Task: estimate the r²SCAN result for HfTa2P (space group Cmcm).
Answer: ρ_calc 13.83 g/cm³, formation energy with respect to competing phases 5 meV/atom, cohesive energy per atom 7.20 eV/atom and DOS(E_F) 0.39 per eV per atom

Task: estimate the r2SCAN+rVV10 result for Sn4Ag3Li5O12 (space group C2/m).
Answer: ρ_calc 6.14 g/cm³, formation energy with respect to competing phases 2 meV/atom and cohesive energy per atom 4.47 eV/atom

Task: estimate the r2SCAN+U+rVV10 result for NiN2O6 (space group P-1).
Answer: ρ_calc 3.20 g/cm³ and formation energy with respect to competing phases 27 meV/atom

Task: estimate the r²SCAN result for CaThAs2O8 (space group I-4m2).
Answer: ρ_calc 5.45 g/cm³ and cohesive energy per atom 5.59 eV/atom
In the lab, Ca0.5Th0.5AsO4 (alloy, zircon, I41/amd) shows a density of 5.479 g/cm³ (directly measured density).

Task: estimate the r2SCAN+rVV10 result for LuNb4Se8 (space group P63/mmc).
Answer: ρ_calc 6.74 g/cm³, formation energy with respect to competing phases -8 meV/atom, cohesive energy per atom 5.36 eV/atom and DOS(E_F) 0.32 per eV per atom

Q: What does r2SCAN+rVV10 give for HfIn4Se2S6 (space group R3m)?
A: The ρ_calc is 5.24 g/cm³, the formation energy with respect to competing phases is 36 meV/atom and the cohesive energy per atom is 4.11 eV/atom.

Q: What does r²SCAN give for Pt6LaSrP2 (space group P4mm)?
A: The ρ_calc is 13.19 g/cm³, the formation energy with respect to competing phases is 19 meV/atom, the cohesive energy per atom is 5.69 eV/atom and the DOS(E_F) is 0.59 per eV per atom.

Task: estimate the r²SCAN result for K3Cu2Au12 (space group Cmmm).
Answer: ρ_calc 12.03 g/cm³, formation energy with respect to competing phases 52 meV/atom, cohesive energy per atom 3.21 eV/atom and DOS(E_F) 0.24 per eV per atom

Q: What does r2SCAN+rVV10 give for AlBe2PN4 (space group Pmn21)?
A: The ρ_calc is 3.28 g/cm³ and the cohesive energy per atom is 5.64 eV/atom.

Task: estimate the r²SCAN result for ReV2B2 (space group Pmmn).
Answer: ρ_calc 10.17 g/cm³, formation energy with respect to competing phases 23 meV/atom, cohesive energy per atom 6.54 eV/atom and DOS(E_F) 0.46 per eV per atom

Task: estimate the r²SCAN result for BiKTeO6 (space group P312).
Answer: ρ_calc 5.20 g/cm³, formation energy with respect to competing phases 40 meV/atom and cohesive energy per atom 3.71 eV/atom

Q: What does r²SCAN give for GaSe2H (space group Cc)?
A: The ρ_calc is 4.29 g/cm³, the formation energy with respect to competing phases is 14 meV/atom and the cohesive energy per atom is 2.99 eV/atom.

Q: What does r²SCAN give for GaZn8Ag12Pd12Sr12 (space group Pm-3m)?
A: The ρ_calc is 7.21 g/cm³, the formation energy with respect to competing phases is 77 meV/atom, the cohesive energy per atom is 3.09 eV/atom and the DOS(E_F) is 0.37 per eV per atom.

Task: estimate the r2SCAN+rVV10 result for TlNaCs2F6 (space group Fm-3m).
Answer: ρ_calc 5.69 g/cm³, formation energy with respect to competing phases -43 meV/atom and cohesive energy per atom 3.78 eV/atom

Q: What does r²SCAN give for HgBa3K2As2S2 (space group P-3m1)?
A: The ρ_calc is 4.44 g/cm³ and the cohesive energy per atom is 3.29 eV/atom.

Q: What does r²SCAN give for Al3Ga32CdN36 (space group P3m1)?
A: The ρ_calc is 5.92 g/cm³, the formation energy with respect to competing phases is 40 meV/atom, the cohesive energy per atom is 4.50 eV/atom and the DOS(E_F) is 0.08 per eV per atom.